First-principles data

When the reaction Si2H6* → SiH3SiH2* + H* on Si-terminated NbSi2(10-12) precovered with 3.9 N(CH3)2 per nm² (1.53 nm² cell) is calculated with rev-vdW-DF2 (remark: not checked against measurements; the layer rearranges into a higher form than its reference, and a lower one may exist; an adsorbed state may be short-lived; the surface itself rearranges), the ΔrE for separately adsorbed species is -0.99 eV. When CH3OH(a) → CH3(a) + OH(a) on Rh(111) precovered with 3.0 × 10¹⁴ CH2CHCH2/cm² (1.01 nm² cell) is calculated with rev-vdW-DF2 (remark: not checked against measurements), the ΔrE for separately adsorbed species is -0.15 eV. We ran r2SCAN+rVV10 on the reaction O-H* + O-Al(acac)2* → (O)2Al(acac)* + Hacac (later ligand exchange; following O-H* + Al(acac)3 → O-Al(acac)2* + Hacac; the grafted Al is bonded to one O and two OH of the surface) on hydroxylated α-Al2O3(0001) surface bearing 15.3 bridging OH per nm² (1.37 nm² cell) (remark: not checked against measurements) and found that its reaction energy to the separated products is 1.90 eV, its energy of reaction to the separated products at the best site found is 1.13 eV, its ΔEr to the adsorbed state, before desorption is 0.44 eV and its gaseous product desorption energy is 1.46 eV. When CH3C(CH)NC(CH2)NC(CH2)CH2* → CH3C(C)NC(CH2)NC(CH2)CH2* + H* on Al/Cu-terminated η2-CuAl(001) (axes b < c < a) is calculated with r2SCAN+rVV10//rev-vdW-DF2 (remark: not checked against measurements), the ΔrE for separately adsorbed species is 0.55 eV. We ran r2SCAN+rVV10 on the reaction Sn-O + H2O → Sn-OH + H-O of one molecule with one Sn-O bond in SnO2 glass (lowest found in a search over such bonds) (remark: this method missed its lab check on reaction energies; a learned potential made the glass; the search is unsure in glasses with a metal; the attacked bond doesn't fully break) and found that its E(product) − E(empty glass) − E(free molecule) is -1.64 eV. We ran rev-vdW-DF2 on SiH3SiH2* → SiH3* + SiH2* on Cl-precovered, Si-terminated Mo3Si(110) (4.4 Cl/nm²) (1.35 nm² cell) (remark: not checked against measurements; the layer rearranges into a higher form than its reference, and a lower one may exist; an adsorbate has partly split; an adsorbed state may be short-lived) and found that its ΔrE for separately adsorbed species is -0.54 eV. When the reaction CHCCHCC* → CCCHCC* + H* on Al/Co-terminated CoAl(110) precovered with 5.5 AlCl per nm² (0.91 nm² cell) is calculated with optB88-vdW//rev-vdW-DF2 (remark: not checked against measurements; an adsorbed state may be short-lived), the ΔrE for separately adsorbed species is -0.09 eV. When H loss from C6H6* to give H* and cyclic CCHCHCHCHCH* on Ir(100) is calculated with r2SCAN+rVV10//rev-vdW-DF2 (remark: not checked against measurements), the ΔrE for separately adsorbed species is 0.60 eV. When the reaction cyclo[CH(O)CHCHCHCHCH]* → C6H6* + O* on W(110) is calculated with RPBE//rev-vdW-DF2 (remark: not checked against measurements), the ΔrE for separately adsorbed species is -1.91 eV. When the splitting of SiFCH3* into CH3* and SiF* on the silicon-terminated (021) face of ZrSi2 (c the shortest axis, b the longest) is calculated with RPBE//rev-vdW-DF2 (remark: not checked against measurements), the ΔrE for separately adsorbed species is -0.39 eV. We ran optB88-vdW//rev-vdW-DF2 on dissociation of adsorbed ZrF3 into ZrF2* and F* on Al-terminated ZrAl3(110) (D0₂₃ structure) (remark: this method puts whole depositions too far uphill) and found that its ΔrE for separately adsorbed species is 0.00 eV. We ran rev-vdW-DF2//r2SCAN+rVV10 on the reaction O-H* + O-AlMe(OiPr)* → (O)2Al(OiPr)* + CH4 (later ligand exchange; following O-H* + AlMe2(OiPr) → O-AlMe(OiPr)* + CH4; the grafted Al is bonded to one O and one OH of the surface) on low-cristobalite SiO2(101) carrying 4.9 single (Q³) SiOH groups per 100 Å² (1.63 nm² cell) (remark: not checked against measurements) and found that its reaction energy to the separated products is -0.51 eV, its ΔEr to the adsorbed state, before desorption is -0.66 eV and its gaseous product desorption energy is 0.14 eV. We ran r2SCAN+rVV10 on the etch step *TaBr + *Br → TaBr2(g) (the Ta is an adatom, and takes Br from the terrace) on Ta(110) with 3.3 Br per nm² on its terrace (1.23 nm² cell) (remark: not checked against measurements) and found that its E_rxn to the adsorbed product state is 0.40 eV and its E(adsorbed product, lowest form found) − E(reactant state) is 0.12 eV. We ran RPBE//rev-vdW-DF2 on Hf(CH3O)* + H* → Hf* + CH3OH* on Si-terminated HfSi(210) (axes b < c < a) (remark: this method puts whole depositions too far uphill) and found that its ΔrE for separately adsorbed species is 1.42 eV. We ran r2SCAN+rVV10//rev-vdW-DF2 on SiBr2N(CH3)2* dissociation to N(CH3)2* + SiBr2* on Mo5Si3(110)-Si (remark: not checked against measurements) and found that its ΔrE for separately adsorbed species is -0.58 eV. We ran rev-vdW-DF2//r2SCAN+rVV10 on the reaction PH3(g) → PH2* + H* (dissociative adsorption) at the two atoms of one dimer (bare As and bare As) on clean AlAs(001)-c(4×4)β (the dimer is the middle one of its block, 1.28 nm² cell) (remark: not checked against measurements; other bonds change too) and found that its reaction energy relative to the separated reactants is 1.05 eV.